Calculated properties

According to B2GP-PLYP-D3(BJ)//ωB97X-D3(BJ), gaseous IrOBr (name: bromooxoiridium) (remark: not checked against measurements; this method's vertical and adiabatic electronic energies are in an impossible order, so at least one is poor) has a vertical IP of 9.76 eV.
According to B2GP-PLYP-D3(BJ)//ωB97X-D3(BJ), gaseous MoCl5(NMe3) (name: pentachloro(trimethylamine)molybdenum) (remark: not checked against measurements; this method's vertical and adiabatic electronic energies are in an impossible order, so at least one is poor) has a vertical IP of 8.10 eV and a first adiabatic ionization energy (cation fragmented but still loosely held together) of 8.28 eV.